Calculated properties

Compound; Space group; Case; Theory; Result; lab value
NiO8Pd3; #166; -; HSE06; computed Eg (direct) 2.91 eV; -
α-nitrogen(III) fluoride; -; -; HSE06; computed Eg (direct) 8.95 eV; -
zinc-blende beryllium telluride; -; -; HSE06; computed Eg (direct) 4.48 eV; smallest direct gap = 4.2 eV
Al2C4N8NaRb; #91; -; HSE06; computed Eg (direct) 5.28 eV; -
Hf3O3N2; Cmcm; -; HSE06; computed Eg (direct) 4.73 eV; -
Mg2P2O7; Fdd2; no spin; r²SCAN+U; computed Eg (direct) 6.35 eV; -
AlAs4CuGeSi; #82; -; HSE06; "computed Eg (direct) 1.52 eV; computed electronic band gap Eg with SOC included 1.21 eV; mass density 4.70 g cm⁻³; decomposition energy (negative if stable) 1 meV atom⁻¹"; -
Cr2Ga3O12Y3; #230; -; HSE06; computed Eg (direct) 4.86 eV; -